Simulation summary

V2PdAuS4 (P-3m1, trigonal), point defect Sn_V, on 1 of 8 sublattice sites / PBEsol / density of states within about 0.4 eV of the Fermi level: 0.441 states/eV per atom / spin polarisation near the Fermi level: -3.98 % / net spin moment of the cell: 1.496 μB / largest spin moment on one atom: 0.422 μB
Pd6Cu2Ge(10-10) slab (P-62m, hexagonal), 12.5 Å thick film / WC (remark: doubtful: it includes the strain energy of another functional's geometry) / surface energy: 1.75 J/m2
Ca2FeRu3Si2P2 (C2, monoclinic) / r2SCAN / energy of formation: -0.81 eV/atom
Ta3NbC(110) slab (C2/m, monoclinic), 6.3 Å thick film / HSE12s (remark: doubtful: it includes the strain energy of another functional's geometry) / surface energy: 3.42 J/m2
IrInO4 (P21/c, monoclinic) / PBEsol / density of states within about 0.4 eV of the Fermi level: 0.527 states/eV per atom
ZrCoPt2(100) slab (I4/mmm, tetragonal), 3.9 Å thick film / AM05 (remark: doubtful) / spin polarisation near the Fermi level: -41.42 %
Pt7Sn (Fm-3m, cubic), point defect Zn_Sn, on 1 of 4 sublattice sites / rev-vdW-DF2 / density of states within about 0.4 eV of the Fermi level: 1.010 states/eV per atom
SrMg2O3 (Immm) / r2SCAN / lattice constant a: 3.359 Å / lattice constant b: 4.133 Å / lattice constant c: 10.54 Å / density: 4.181 g/cm³ / mean distance to the nearest neighbour: 2.120 Å / mean distance from Sr to its 8 nearest neighbours: 2.687 Å
Zr3GeN (Cmcm, orthorhombic), point defect Mo_Zr (14-fold site), on 1 of 18 sublattice sites / PBEsol / density of states within about 0.4 eV of the Fermi level: 0.460 states/eV per atom
Cd2Zn3S5 (C2), (100) surface, 13.2 Å film / HSE06 / electron affinity: 4.13 eV
SbSeCl, point defect S_Se in a sheet, on 1 of 10 sublattice sites / mBEEF / ionization energy: 6.39 eV
Ta3NbW5 (Imm2, orthorhombic) / PBEsol / volume: 16.4 Å³/atom
MgHgSe2 (I-42d), (110) surface, 8.5 Å film / HSE06 / surface energy: 0.30 J/m2
InBi(101) slab (P4/nmm, tetragonal), 6.9 Å thick film / HSE12+SOC (remark: doubtful) / density of states within about 0.2 eV of the Fermi level: 0.261 states/eV per atom
TiVO4(110) slab (I41md, tetragonal), 11.4 Å thick film / r2SCAN / largest spin moment on one atom: 1.293 μB
TaNb2AlB8 (P6/mmm, hexagonal), point defect S_B (site 2 of 2), on 1 of 32 sublattice sites / r2SCAN+SOC / substitution energy: 4.11 eV